Computed values

binary-encounter-Bethe (BEB) theory on G0W0 levels//ωB97X-D3(BJ) run on gaseous AsOF3, name: trifluorooxoarsenic (remark: not checked against measurements) finished: 200 eV total electron ionisation (EI) cross-section = 6.77 Å², 500 eV total electron ionisation (EI) cross-section = 4.43 Å², 1000 eV total electron ionisation (EI) cross-section = 2.81 Å²